Calculated properties

orthorhombic CoYSi2 [Cmcm, no. 63], Fuchs–Sondheimer p = 0, no grain-boundary scattering, averaged over orientations | RPBE + a Boltzmann size-effect model (remark: not checked against measurements; its bulk resistivity comes from a calculation that missed its lab check) | ρ(295 K) of a square wire, w = h = 5 nm 77.2 μΩ cm | ρ(295 K) of a square wire, w = h = 10 nm 57.6 μΩ cm | ρ(295 K) of a square wire, w = h = 20 nm 48.0 μΩ cm | ρ(295 K) of a square wire, w = h = 50 nm 42.7 μΩ cm
orthorhombic Rh3Li [Imm2, no. 44], J ∥ [100] on (010), single crystal, Fuchs-Sondheimer-type diffuse surfaces with p = 0 | r2SCAN + a Boltzmann size-effect model (remark: not checked against measurements; its bulk resistivity comes from a calculation that missed its lab check) | ρ(295 K) of a square wire, w = h = 5 nm 11.9 μΩ cm | ρ(295 K) of a square wire, w = h = 10 nm 9.76 μΩ cm | ρ(295 K) of a square wire, w = h = 20 nm 8.60 μΩ cm
TiRuP [P-62m], (10-11) top surface, current along [-12-10], single crystal with fully diffuse surfaces | RPBE + a Boltzmann size-effect model (remark: not checked against measurements; its bulk resistivity comes from a calculation that missed its lab check; the phonons aren't converged; the lattice has imaginary phonons at 295 K in one or more functionals; the mean free path is too short for Boltzmann transport to be reliable) | ρ(295 K) of a square wire, w = h = 5 nm 864 μΩ cm | ρ(295 K) of a square wire, w = h = 10 nm 831 μΩ cm | ρ(295 K) of a square wire, w = h = 20 nm 815 μΩ cm